compound; case; functional; remark; result
Si–N bond cleavage in Si(CH3)2(NH2)-NHSiH3 (a cluster model of SiCN) by aqueous F⁻ in the presence of NH4⁺; 3 further explicit waters, etchant at 1 mol/L, its parts already together, associative path; ωB97M-V/C-PCM//B3LYP-D4; this method missed its lab check; "Gibbs free energy of the reactant complex relative to the separated reactants at 25 °C 28.0 kJ/mol; G(TS1) − G(separated reactants) for Si–F bond formation with H transfer at 25 °C 76.8 kJ/mol; free energy ΔG of the reaction intermediate referenced to infinitely separated reactants (adduct, 25 °C) 39.9 kJ/mol; ΔG(separated reactants → product complex) at 25 °C -22.4 kJ/mol"
Si–Si bond cleavage by water in the Si cluster model Si(SiH3)F2-SiH3 in the aqueous phase; 1 further explicit water, in pure water, direct path with no adduct; PBE0-D3(BJ)/SMD//B3LYP-D4; this method missed its lab check; "Gibbs free energy of the reactant complex relative to the separated reactants at 25 °C 21.1 kJ/mol; ΔG(TS) relative to separated reactants (Si–O formation, Si–Si scission, H transfer, 25 °C) 108.3 kJ/mol; ΔG(separated reactants → product complex) at 25 °C -87.2 kJ/mol"
aqueous cleavage of the Si-O bond of Si(OH)2-O in the ring Si(OH)2O(SiH2O)4 (a cluster model of SiO2) by HF2⁻ with NH4⁺; 3 further explicit waters, etchant at 1 mol/L, its parts already together, associative path; ωB97M-V/C-PCM//B3LYP-D4; this method missed its lab check; "Gibbs free energy of the reactant complex relative to the separated reactants at 25 °C 8.2 kJ/mol; Gibbs energy of activation Δ‡G for TS1 measured from the isolated reactants (formation of the Si-F bond, 25 °C) 42.8 kJ/mol; free energy of intermediate 1 (adduct) at 25 °C with respect to the separated reactants 25.4 kJ/mol; ΔG of the second intermediate vs. separated reactants (adduct, 25 °C) 32.1 kJ/mol; Gibbs free energy change from the isolated reactants to transition state 3 (silicon–oxygen bond scission) at 25 °C 41.4 kJ/mol; ΔG(separated reactants → product complex) at 25 °C 12.0 kJ/mol"
hydrolysis of the silicon-oxygen (Si-O) bond of the SiO2 model cluster Si(OSiH3)2F-OSiH3 in water, promoted by ethanoic acid; 3 further explicit waters, etchant at 1 mol/L, associative path; PBE0-D3(BJ)/SMD//B3LYP-D4; this method missed its lab check; "Gibbs free energy of the reactant complex relative to the separated reactants at 25 °C 32.0 kJ/mol; Gibbs energy of activation Δ‡G for TS1 measured from the isolated reactants (formation of the Si-O bond, 25 °C) 54.4 kJ/mol; free energy ΔG of the reaction intermediate referenced to infinitely separated reactants (adduct, 25 °C) 43.0 kJ/mol; free energy of the second transition state (Si–O bond breaking and 2 hydrogen transfers) with respect to the isolated reactants at 25 °C 61.8 kJ/mol; ΔG(separated reactants → product complex) at 25 °C 32.0 kJ/mol"
Si–N bond-breaking reaction between HF2⁻ and a cluster mimicking silicon nitride (SiF3-N(SiH3)2) under aqueous conditions; no further explicit waters, etchant at 1 mol/L, associative path; ωB97M-V/SMD//B3LYP-D4; "this method missed its lab check; with so few waters the separated reactants lie too high, so the etchant seems too reactive"; "Gibbs free energy of the reactant complex relative to the separated reactants at 25 °C 26.4 kJ/mol; free energy of intermediate 1 (adduct) at 25 °C with respect to the separated reactants -36.1 kJ/mol; free energy of the second transition state (Si–F bond formation and hydrogen transfer) with respect to the isolated reactants at 25 °C 16.2 kJ/mol; ΔG of the second intermediate vs. separated reactants (adduct, 25 °C) -84.7 kJ/mol; Gibbs free energy change from the isolated reactants to transition state 3 (silicon–nitrogen bond scission) at 25 °C -72.8 kJ/mol; ΔG(separated reactants → product complex) at 25 °C -84.2 kJ/mol"
the aqueous cleavage of the Si-N bond of SiF3-NHSi(NH2)3 (a cluster model of silicon nitride) by water; 3 further explicit waters, in pure water, associative path; ωB97M-V/SMD//B3LYP-D4; this method missed its lab check; "Gibbs free energy of the reactant complex relative to the separated reactants at 25 °C 13.3 kJ/mol; free energy of intermediate 1 (adduct) at 25 °C with respect to the separated reactants 13.2 kJ/mol; ΔG of the second intermediate vs. separated reactants (adduct, 25 °C) -39.2 kJ/mol; free energy of the H-transfer transition state TS3 relative to the isolated reactants at 25 °C 17.2 kJ/mol; free energy of adduct intermediate IM3 with respect to the isolated reactants at 25 °C -18.0 kJ/mol; Gibbs free energy of TS4 (Si–N cleavage and H transfer) relative to the separated reactants at 25 °C 1.8 kJ/mol"
acid hydrolysis of the Sn–O bond in the SnO2 cluster model Sn(OH)3-OSn(OH)3 by aqueous H3O⁺; 4 further explicit waters, etchant at 1 mol/L, hydrolysis; PBE0-D3(BJ)/SMD//B3LYP-D4; "this method missed its lab check; includes the metal's uptake of water; the metal may hold too few waters; forms with a further bridge, which can be much lower, were left out"; "Gibbs free energy of the reactant complex relative to the separated reactants at 25 °C -86.0 kJ/mol; Gibbs energy of the transition state relative to the separated reactants (Sn-O breaks and 2 H transfers, 25 °C) -43.4 kJ/mol; ΔG(separated reactants → product complex) at 25 °C -72.4 kJ/mol"
the aqueous cleavage of the Ti-O bond of Ti(OH)3-OTi(OH)3 (a cluster model of TiO2) by H3PO4; 2 further explicit waters, etchant at 1 mol/L, a path on which the metal first binds the new group; ωB97M-V/SMD//B3LYP-D4; "this method missed its lab check; includes the metal's uptake of water; the metal may hold too few waters; forms with a further bridge, which can be much lower, were left out"; "Gibbs free energy of the reactant complex relative to the separated reactants at 25 °C -22.4 kJ/mol; Gibbs energy of activation Δ‡G for TS1 measured from the isolated reactants (formation of the Ti-O bond, 25 °C) -20.9 kJ/mol; free energy at 25 °C of the intermediate with the bond unbroken and a new non-aqua ligand on the metal centre, relative to the isolated reactants -43.1 kJ/mol; ΔG‡(TS2) with respect to the separated reactants for Ti–O bond scission at 25 °C 9.2 kJ/mol; ΔG(separated reactants → product complex) at 25 °C -15.1 kJ/mol"
aqueous HF + H3O⁺ attack on the Si-H bond of the SiGe model cluster SiH2(GeH3)-H; 3 further explicit waters, etchant at 1 mol/L, its parts already together, direct path with no adduct; ωB97M-V/SMD//B3LYP-D4; this method missed its lab check; "Gibbs free energy of the reactant complex relative to the separated reactants at 25 °C 30.6 kJ/mol; ΔG(separated reactants → TS) at 25 °C for Si–H rupture accompanied by Si–F formation and 3 H transfers 97.9 kJ/mol; ΔG(separated reactants → product complex) at 25 °C -48.0 kJ/mol"
the aqueous cleavage of the Ge-Ge bond of Ge(GeH3)(OH)2-GeH3 (a cluster model of germanium) by OH⁻; 4 further explicit waters, etchant at 1 mol/L, associative path; ωB97M-V/C-PCM//B3LYP-D4; this method missed its lab check; "Gibbs free energy of the reactant complex relative to the separated reactants at 25 °C -0.9 kJ/mol; G(TS1) − G(separated reactants) for Ge–O bond formation with H transfer at 25 °C 26.0 kJ/mol; free energy of intermediate 1 (adduct) at 25 °C with respect to the separated reactants 12.5 kJ/mol; Gibbs free energy ΔG at 25 °C of the second transition state, in which the Ge–Ge bond breaks, referenced to infinitely separated reactants 39.5 kJ/mol; Gibbs free energy of the second intermediate (bond cleaved, new group on the central atom) relative to the separated reactants at 25 °C 36.1 kJ/mol; free energy of the H-transfer transition state TS3 relative to the isolated reactants at 25 °C 53.6 kJ/mol"
acid attack by aqueous H3O⁺ on Si(OH)3-OH that hydrolyzes its Si-O bond; 6 further explicit waters, etchant at 1 mol/L, associative path; PBE0-D3(BJ)/SMD//B3LYP-D4; "this method missed its lab check; probably too high, as the hydronium must stay beside the bond"; "Gibbs free energy of the reactant complex relative to the separated reactants at 25 °C 10.1 kJ/mol; free energy of intermediate 1 (adduct) at 25 °C with respect to the separated reactants 63.7 kJ/mol; ΔG of the second intermediate vs. separated reactants (adduct, 25 °C) 60.4 kJ/mol; Gibbs free energy change from the isolated reactants to transition state 3 (silicon–oxygen bond scission) at 25 °C 64.0 kJ/mol; ΔG(separated reactants → product complex) at 25 °C 12.3 kJ/mol"
the aqueous cleavage of the W-O bond of WO2(OH)-OWO2OH (a cluster model of WO3) by HF2⁻; 3 further explicit waters, etchant at 1 mol/L, a path on which the metal first binds the new group; ωB97M-V/C-PCM//B3LYP-D4; "this method missed its lab check; includes the metal's uptake of water; the metal may hold too few waters; forms with a further bridge, which can be much lower, were left out"; "Gibbs free energy of the reactant complex relative to the separated reactants at 25 °C -82.8 kJ/mol; relative Gibbs energy of intermediate 1 (bond intact, new group other than H2O on the metal center, 25 °C, separated reactants = 0) -125.7 kJ/mol; free energy of the second transition state (W–F bond formation and hydrogen transfer) with respect to the isolated reactants at 25 °C -98.9 kJ/mol; free energy of intermediate 2, with the bond unbroken and a new non-aqua ligand on the metal centre, relative to the isolated reactants at 25 °C -157.7 kJ/mol; Gibbs free energy change from the isolated reactants to transition state 3 (tungsten–oxygen bond scission) at 25 °C -101.0 kJ/mol"
aqueous cleavage of the Si-Si bond of SiF3-SiH2PH2 (a cluster model of phosphorus-doped silicon) by HF; 3 further explicit waters, etchant at 1 mol/L, associative path; LC-ωPBE-D3(BJ)/SMD//B3LYP-D4; this method missed its lab check; "Gibbs free energy of the reactant complex relative to the separated reactants at 25 °C 31.5 kJ/mol; Gibbs energy of the first transition state relative to the separated reactants (Si-F forms, Si-O forms and H transfer, 25 °C) 51.9 kJ/mol; free energy ΔG of the reaction intermediate referenced to infinitely separated reactants (adduct, 25 °C) 34.3 kJ/mol; G_TS2 − ΣG(isolated reactants) at 25 °C (cleavage of the Si–Si bond and transfer of H) 120.1 kJ/mol; ΔG(separated reactants → product complex) at 25 °C -89.3 kJ/mol"
wet hydrolysis step breaking the Si–C bond of Si(OH)3–CF3, a low-k film cluster model with or without prior plasma exposure; 3 further explicit waters, in pure water, associative path; ωB97M-V/C-PCM//B3LYP-D4; this method missed its lab check; "Gibbs free energy of the reactant complex relative to the separated reactants at 25 °C 6.7 kJ/mol; Gibbs energy of activation Δ‡G for TS1 measured from the isolated reactants (formation of the Si-O bond, 25 °C) 27.3 kJ/mol; free energy ΔG of the reaction intermediate referenced to infinitely separated reactants (adduct, 25 °C) 28.1 kJ/mol; second transition-state free energy at 25 °C for silicon–carbon bond cleavage with 2 hydrogen transfers, referenced to infinitely separated reactants 100.6 kJ/mol; ΔG(separated reactants → product complex) at 25 °C -100.6 kJ/mol"
Si–O bond cleavage in the silicon oxynitride cluster model Si(NH2)3-OSiH3 by H2PO4⁻ in aqueous solution; 3 further explicit waters, etchant at 1 mol/L, associative path; r2SCAN-D4/SMD//B3LYP-D4; this method missed its lab check; "Gibbs free energy of the reactant complex relative to the separated reactants at 25 °C 4.7 kJ/mol; G(TS1) − G(separated reactants) for Si–O bond formation with H transfer at 25 °C 30.2 kJ/mol; free energy of intermediate 1 (adduct) at 25 °C with respect to the separated reactants -24.3 kJ/mol; Gibbs free energy of the second transition state (H transfer) relative to the separated reactants at 25 °C -16.4 kJ/mol; ΔG of the second intermediate vs. separated reactants (adduct, 25 °C) -38.7 kJ/mol; free energy of adduct intermediate IM3 with respect to the isolated reactants at 25 °C -13.3 kJ/mol"
HF-mediated Si–N bond cleavage in the Si(NH2)3-NH2 cluster model of SiN_x in water; 4 further explicit waters, etchant at 1 mol/L, associative path; PBE0-D3(BJ)/SMD//B3LYP-D4; this method missed its lab check; "Gibbs free energy of the reactant complex relative to the separated reactants at 25 °C -11.5 kJ/mol; Gibbs energy of activation Δ‡G for TS1 measured from the isolated reactants (formation of the Si-F bond, 25 °C) 14.4 kJ/mol; free energy ΔG of the reaction intermediate referenced to infinitely separated reactants (adduct, 25 °C) -49.5 kJ/mol; ΔG‡(TS2) with respect to the separated reactants for Si–N bond scission at 25 °C -25.6 kJ/mol; ΔG(separated reactants → product complex) at 25 °C -95.0 kJ/mol"
aqueous oxidation of the Si-H bond of Si(CH3)3-H (a cluster model of hydrogen-rich SiC or SiCO) by H2O2; 3 further explicit waters, etchant at 1 mol/L, one-step oxidation; r2SCAN-D4/SMD//B3LYP-D4; this method missed its lab check; "Gibbs free energy of the reactant complex relative to the separated reactants at 25 °C 26.7 kJ/mol; free energy of activation relative to isolated reactants at 25 °C for silicon–oxygen and hydrogen–oxygen bond formation with silicon–hydrogen and oxygen–oxygen bond cleavage and transfer of 4 H 90.3 kJ/mol; ΔG(separated reactants → product complex) at 25 °C -419.6 kJ/mol"
the aqueous oxidation of the Si-H bond of SiF3-H by H2O2 with HCl; 3 further explicit waters, etchant at 1 mol/L, its parts already together, multistep oxidation; ωB97M-V/SMD//B3LYP-D4; this method missed its lab check; "Gibbs free energy of the reactant complex relative to the separated reactants at 25 °C 25.8 kJ/mol; free energy ΔG of the reaction intermediate referenced to infinitely separated reactants (adduct, 25 °C) 43.2 kJ/mol; Gibbs energy of the second transition state relative to the separated reactants (Si-O forms, H-O forms, Si-H breaks, O-O breaks and H transfer, 25 °C) 96.0 kJ/mol; ΔG(separated reactants → product complex) at 25 °C -432.3 kJ/mol"
Ti–O bond cleavage in Ti(OH)3-OTi(OH)3 (a cluster model of TiO2) by HF2⁻ in aqueous solution; 6 further explicit waters, etchant at 1 mol/L, a path on which the metal first binds the new group; ωB97M-V/C-PCM//B3LYP-D4; "this method missed its lab check; includes the metal's uptake of water; the metal may hold too few waters; forms with a further bridge, which can be much lower, were left out"; "Gibbs free energy of the reactant complex relative to the separated reactants at 25 °C -27.0 kJ/mol; Gibbs energy of activation Δ‡G for TS1 measured from the isolated reactants (formation of the Ti-F bond, 25 °C) -14.1 kJ/mol; relative Gibbs energy of intermediate 1 (bond intact, new group other than H2O on the metal center, 25 °C, separated reactants = 0) -40.1 kJ/mol; ΔG of TS2 vs. separated reactants (Ti–F formation, 25 °C) -19.0 kJ/mol; free energy of intermediate 2, with the bond unbroken and a new non-aqua ligand on the metal centre, relative to the isolated reactants at 25 °C -66.1 kJ/mol; Gibbs free energy change from the isolated reactants to transition state 3 (titanium–oxygen bond scission) at 25 °C -25.2 kJ/mol"
oxidation of the Si-Ge linkage of the cluster SiH(GeH3)2-GeH3, modelling SiGe, by aqueous CH₃COOOH in the presence of HF; 3 further explicit waters, etchant at 1 mol/L, its parts already together, one-step oxidation; ωB97M-V/SMD//B3LYP-D4; this method missed its lab check; "Gibbs free energy of the reactant complex relative to the separated reactants at 25 °C 17.9 kJ/mol; activation Gibbs energy ΔG‡ with respect to separated reactants, Si–O and Ge–O bonds forming, Si–Ge and O–O bonds breaking, 2 H transfers, 25 °C 121.5 kJ/mol; ΔG(separated reactants → product complex) at 25 °C -396.1 kJ/mol"
the aqueous cleavage of the Zr-O bond of Zr(OH)F2-OZr(OH)3 (a cluster model of ZrO2) by HCl; 3 further explicit waters, etchant at 1 mol/L, its parts already together, a path on which the metal first binds the new group; PBE0-D3(BJ)/SMD//B3LYP-D4; "this method missed its lab check; includes the metal's uptake of water; the metal may hold too few waters; forms with a further bridge, which can be much lower, were left out"; "Gibbs free energy of the reactant complex relative to the separated reactants at 25 °C -82.7 kJ/mol; Gibbs energy of activation Δ‡G for TS1 measured from the isolated reactants (formation of the Zr-Cl bond, 25 °C) -62.0 kJ/mol; free energy at 25 °C of the intermediate with the bond unbroken and a new non-aqua ligand on the metal centre, relative to the isolated reactants -99.3 kJ/mol; ΔG‡(TS2) with respect to the separated reactants for Zr–O bond scission at 25 °C -52.7 kJ/mol; ΔG(separated reactants → product complex) at 25 °C -70.0 kJ/mol"
aqueous cleavage of the Si-P bond of Si(OH)3-PH2 (a cluster model of phosphorus-doped silicon) by F⁻; 3 further explicit waters, etchant at 1 mol/L, associative path; DLPNO-CCSD(T)/CBS//B3LYP-D4 plus ωB97M-V/SMD solvation; this method missed its lab check; "Gibbs free energy of the reactant complex relative to the separated reactants at 25 °C 14.5 kJ/mol; Gibbs energy of activation Δ‡G for TS1 measured from the isolated reactants (formation of the Si-F bond, 25 °C) 38.5 kJ/mol; free energy of intermediate 1 (adduct) at 25 °C with respect to the separated reactants 25.7 kJ/mol; ΔG‡(TS2) with respect to the separated reactants for Si–P bond scission at 25 °C 32.4 kJ/mol; Gibbs free energy of the second intermediate (bond cleaved, new group on the central atom) relative to the separated reactants at 25 °C 5.4 kJ/mol; free energy of the H-transfer transition state TS3 relative to the isolated reactants at 25 °C 12.1 kJ/mol"
Ge–Si bond cleavage in GeH3-SiH3 (a cluster model of SiGe) by aqueous F⁻ in the presence of NH4⁺; 3 further explicit waters, etchant at 1 mol/L, its parts already together, direct path with no adduct; r2SCAN-D4/SMD//B3LYP-D4; this method missed its lab check; "Gibbs free energy of the reactant complex relative to the separated reactants at 25 °C 30.0 kJ/mol; Gibbs free energy of Int-1 referenced to reactants at infinite separation, after bond cleavage with a new group on the center, T = 25 °C 163.4 kJ/mol; Gibbs free energy of the second intermediate (bond cleaved, new group on the central atom) relative to the separated reactants at 25 °C 164.9 kJ/mol; ΔG(separated reactants → product complex) at 25 °C 51.4 kJ/mol"
the aqueous cleavage of the Si-N bond of Si(NHSiH3)(NH2)2-NHSiH3 (a cluster model of silicon nitride) by H3PO4 with H3O⁺; 3 further explicit waters, etchant at 1 mol/L, its parts already together, associative path; PBE0-D3(BJ)/SMD//B3LYP-D4; this method missed its lab check; "Gibbs free energy of the reactant complex relative to the separated reactants at 25 °C -33.2 kJ/mol; Gibbs energy of activation Δ‡G for TS1 measured from the isolated reactants (formation of the Si-O bond, 25 °C) -13.4 kJ/mol; free energy of intermediate 1 (adduct) at 25 °C with respect to the separated reactants -85.6 kJ/mol; Gibbs free energy of the second transition state (H transfer) relative to the separated reactants at 25 °C -61.5 kJ/mol; ΔG of the second intermediate vs. separated reactants (adduct, 25 °C) -71.3 kJ/mol; free energy of the H-transfer transition state TS3 relative to the isolated reactants at 25 °C -54.8 kJ/mol"
Si–Si bond scission in SiHF2-SiH3 (Si cluster model) by aqueous F⁻ in the presence of NH4⁺; 3 further explicit waters, etchant at 1 mol/L, its parts already together, associative path; r2SCAN-D4/SMD//B3LYP-D4; this method missed its lab check; "Gibbs free energy of the reactant complex relative to the separated reactants at 25 °C 19.7 kJ/mol; Gibbs energy of the first transition state relative to the separated reactants (Si-F forms and Si-O forms, 25 °C) 52.4 kJ/mol; free energy of intermediate 1 (adduct) at 25 °C with respect to the separated reactants 15.3 kJ/mol; Gibbs free energy ΔG at 25 °C of the second transition state, in which the Si–Si bond breaks, referenced to infinitely separated reactants 53.2 kJ/mol; Gibbs free energy of the second intermediate (bond cleaved, new group on the central atom) relative to the separated reactants at 25 °C 29.2 kJ/mol; ΔG(separated reactants → product complex) at 25 °C -131.0 kJ/mol"
the aqueous cleavage of the Si-Ge bond of SiH(GeH3)2-GeH3 (a cluster model of SiGe) by OH⁻ with N(CH3)4⁺; 3 further explicit waters, etchant at 1 mol/L, its parts already together, associative path; r2SCAN-D4/SMD//B3LYP-D4; this method missed its lab check; "Gibbs free energy of the reactant complex relative to the separated reactants at 25 °C 30.1 kJ/mol; Gibbs energy of activation Δ‡G for TS1 measured from the isolated reactants (formation of the Si-O bond, 25 °C) 51.6 kJ/mol; free energy of intermediate 1 (adduct) at 25 °C with respect to the separated reactants 28.9 kJ/mol; Gibbs free energy of the second intermediate (bond cleaved, new group on the central atom) relative to the separated reactants at 25 °C 20.5 kJ/mol; free energy of the H-transfer transition state TS3 relative to the isolated reactants at 25 °C 19.3 kJ/mol; ΔG(separated reactants → product complex) at 25 °C -43.8 kJ/mol"
the aqueous cleavage of the Si-O bond of SiF3-OHf(OH)3 (a cluster model of a silicate of Hf) by HF with H3O⁺; 3 further explicit waters, etchant at 1 mol/L, its parts already together, associative path; LC-ωPBE-D3(BJ)/SMD//B3LYP-D4; "this method missed its lab check; includes the metal's uptake of water; the metal may hold too few waters; forms with a further bridge, which can be much lower, were left out"; "Gibbs free energy of the reactant complex relative to the separated reactants at 25 °C -77.6 kJ/mol; Gibbs energy of activation Δ‡G for TS1 measured from the isolated reactants (formation of the Si-F bond, 25 °C) -50.5 kJ/mol; free energy of intermediate 1 (adduct) at 25 °C with respect to the separated reactants -86.8 kJ/mol; ΔG‡ of TS2 (2 H transfers) measured from the separated reactants at 25 °C -52.2 kJ/mol; ΔG of the second intermediate vs. separated reactants (adduct, 25 °C) -63.3 kJ/mol; Gibbs energy ΔG of transition state 3 (silicon–oxygen bond formation) at 25 °C with respect to the reactants at infinite separation -51.7 kJ/mol"
aqueous hydrolysis of the B-N bond in the boron nitride cluster model B(NH2)(OH)-NHB(NH2)2; 3 further explicit waters, in pure water, associative path; LC-ωPBE-D3(BJ)/SMD//B3LYP-D4; this method missed its lab check; "Gibbs free energy of the reactant complex relative to the separated reactants at 25 °C 18.5 kJ/mol; free energy of intermediate 1 (adduct) at 25 °C with respect to the separated reactants 75.2 kJ/mol; ΔG‡ of TS2 (3 H transfers) measured from the separated reactants at 25 °C 77.9 kJ/mol; ΔG of the second intermediate vs. separated reactants (adduct, 25 °C) 3.9 kJ/mol; free energy of adduct intermediate IM3 with respect to the isolated reactants at 25 °C 23.8 kJ/mol; TS4 Gibbs energy ΔG referenced to the separate reactants at 25 °C (transfer of hydrogen) 24.4 kJ/mol"
NH2O⁻-induced rupture of the Si–H bond of SiF3-H in aqueous media; 3 further explicit waters, etchant at 1 mol/L, associative path; ωB97M-V/C-PCM//B3LYP-D4; this method missed its lab check; "Gibbs free energy of the reactant complex relative to the separated reactants at 25 °C 37.4 kJ/mol; free energy of intermediate 1 (adduct) at 25 °C with respect to the separated reactants -79.5 kJ/mol; ΔG of TS2 vs. separated reactants (Si–O formation, 25 °C) -60.8 kJ/mol; ΔG of the second intermediate vs. separated reactants (adduct, 25 °C) -60.7 kJ/mol; free energy of the H-transfer transition state TS3 relative to the isolated reactants at 25 °C -57.2 kJ/mol; free energy of adduct intermediate IM3 with respect to the isolated reactants at 25 °C -75.2 kJ/mol"
the aqueous cleavage of the Si-O bond of Si(OH)2-O in the ring Si(OH)2O(SiH2O)3 (a cluster model of SiO2) by HF2⁻ with NH4⁺; 3 further explicit waters, etchant at 1 mol/L, its parts already together, associative path; PBE0-D3(BJ)/SMD//B3LYP-D4; this method missed its lab check; "Gibbs free energy of the reactant complex relative to the separated reactants at 25 °C 9.5 kJ/mol; G(TS1) − G(separated reactants) for Si–F bond formation with H transfer at 25 °C 48.8 kJ/mol; free energy of intermediate 1 (adduct) at 25 °C with respect to the separated reactants 34.1 kJ/mol; ΔG of the second intermediate vs. separated reactants (adduct, 25 °C) 46.9 kJ/mol; Gibbs free energy change from the isolated reactants to transition state 3 (silicon–oxygen bond scission) at 25 °C 48.8 kJ/mol; ΔG(separated reactants → product complex) at 25 °C 7.4 kJ/mol"
the aqueous cleavage of the Si-O bond of Si(CH2CH2CF3)(OH)2-OSiH3 (a cluster model of a low-k film or a silane's monolayer) by H3PO4; 3 further explicit waters, etchant at 1 mol/L, associative path; LC-ωPBE-D3(BJ)/SMD//B3LYP-D4; this method missed its lab check; "Gibbs free energy of the reactant complex relative to the separated reactants at 25 °C 18.0 kJ/mol; Gibbs activation energy ΔG‡ of TS1 measured from the separate reactants (2 H transfers with formation of the Si-O bond, 25 °C) 76.3 kJ/mol; free energy ΔG of the reaction intermediate referenced to infinitely separated reactants (adduct, 25 °C) 67.5 kJ/mol; ΔG(separated reactants → product complex) at 25 °C 24.6 kJ/mol"
oxidation by aqueous H2SO5 of the Si–Si bond in silicon modeled as a SiH(OH)2–SiH3 cluster; 3 further explicit waters, etchant at 1 mol/L, its parts already together, one-step oxidation; ωB97M-V/SMD//B3LYP-D4; this method missed its lab check; "Gibbs free energy of the reactant complex relative to the separated reactants at 25 °C 16.7 kJ/mol; ΔGTS relative to separated reactants, 2 Si-O bond formations, Si-Si scission, O-O scission and transfer of 3 H, 25 °C 80.8 kJ/mol; ΔG(separated reactants → product complex) at 25 °C -542.0 kJ/mol"